IrSi [Pnma, orthorhombic], Rh dissolved, element-rich limits at μi = μi(pure element) or where a vacancy formation energy reaches zero, other compounds neglected
functional: r2SCAN meta-GGA
remark: this method missed its lab check; this route is in doubt
equilibrium Ea for Ir-vacancy-assisted diffusion from the ground-state site, Ir-rich: 4.71 eV
Q (V_Si mechanism, equilibrium, Ir-rich, from the most stable site): 4.32 eV
Q (V_Ir mechanism, equilibrium, Si-rich, from the most stable site): 3.25 eV
equilibrium Ea for Si-vacancy-assisted diffusion from the ground-state site, Si-rich: 8.71 eV